DFT results

crystal	space group	system	theory	remark	result
Zr6N5	C2/m	-	r2SCAN+SOC	-	theoretical band gap Eg 0.0 eV
Zn2Pd3Pt2	C2/m, monoclinic	(100)-oriented surface, 13.1-Å-thick slab	PBEsol	-	surface energy per unit area 2.0 J m-2
Bi2ZnO4	C2/m, monoclinic	-	HSE12s+SOC	-	theoretical band gap Eg 3.2 eV
ReWSe4	-	atomically thin sheet	LDA	-	vacuum work function 4.5 eV
ZnAg5Sb	P4/mmm, tetragonal	-	PET-OMat-S (machine-learned potential)	-	elastic stiffness constant C44 30.80 GPa; Poisson's ratio (Voigt–Reuss–Hill average) 0.368
Sr3BaS4	Cmmm, orthorhombic	neutral V_S (next to 2 Ba and 4 Sr), 48-atom simulation cell, with respect to the elemental phases	PBEsol+D3	doubtful: it includes the strain energy of another functional's geometry	energy of formation 5.7 eV
SnSc6GeS4	C2/m, monoclinic	-	PBEsol	-	volume 19 A^3/atom
ReMoTiS6	-	neutral Mo_S (next to 1 Re and 2 Ti) in a sheet, calculated in a cell of 27 atoms	HSE06	doubtful	vacuum work function 4.9 eV
Pb3S2Br2	-	(001) slab, ~8 Å thick, indexed on the ordered crystal's axes	optB86b-vdW	-	E_vac − E_VBM 5.6 eV
ZnCd5O6	C2/m, monoclinic	-	r2SCAN+D3(BJ)-ATM	-	theoretical direct gap Eg,dir 0.246 eV
KGaSe2	C2/c	(001) surface, 5.4 Å film	HSE06	-	average nearest-neighbour interatomic distance 2.553 angstrom; film thickness (nucleus to nucleus) 3.483 angstrom; shortest interatomic distance 2.236 angstrom
ZnCr2C	R-3m, rhombohedral	-	MACE-MPA-0 (machine-learned potential)	-	bulk modulus 134 GPa
Ba3Hf2ZrO9	P-3m1	N substituting for O (next to 1 Hf and 1 Zr), 1 in 18	HSE06	-	net μ_spin per cell 1 μB
BaSiS3	C2/m, monoclinic	-	r2SCAN	-	formation energy -1.6 eV per atom
SnSrS3	R-3, rhombohedral	-	MACE-MPA-0+D3(BJ) (machine-learned potential)	-	frequency of the lowest Γ-point optical mode (negative values denote imaginary frequencies) 73.08 1/cm
double perovskite TaAlSr2O6	Fm-3m, cubic	Zn_Ta, 1 out of 4	LDA	doubtful: it includes the strain energy of another functional's geometry	substitution energy E_sub 11.6 eV
PdBr2	P42/mnm	Se substituting for Br, 6.25% Se	LDA	-	DOS near EF (about ±0.4 eV) 0.537 states/eV per atom
BaGaGe	P63/mmc	Sr substituting for Ba (site 2 of 2), 1 in 12	HSEsol	-	DOS near EF (about ±0.4 eV) 0.367 states/eV per atom
PtTi10Sb5	I422, tetragonal	neutral Ti_Sb (next to 2 Pt and 8 Ti), 32-atom simulation cell, with respect to the elemental phases	r2SCAN+SOC	doubtful: it includes the strain energy of another functional's geometry	energy of formation 1.0 eV
ZnBaGe	P63/mmc, hexagonal	(11-20)-oriented surface, 4.4-Å-thick slab	HSE06	-	theoretical band gap Eg 0.8 eV
L10 FeNi	P4/mmm, tetragonal	Au_Ni, 1 out of 16	PBEsol+DMFT	-	largest long-lived d-shell local moment in the paramagnetic state 2.306 μB; largest instantaneous d-electron local moment 2.619 μB
In3Al2AsSb4	I-4m2	-	r2SCAN+D3(BJ)-ATM	-	average electron effective mass 0.05 m₀
CdZn7S8	Pm	P substituting for S (site 6 of 8), 1 in 16	LDA	doubtful	net μ_spin per cell 0.333 μB; largest on-site spin moment 0.169 μB
Ni4V3Si4	Immm, orthorhombic	neutral v_V (6-fold site), 33-atom simulation cell, with respect to the elemental phases	r2SCAN	doubtful: it includes the strain energy of another functional's geometry	energy of formation 1.1 eV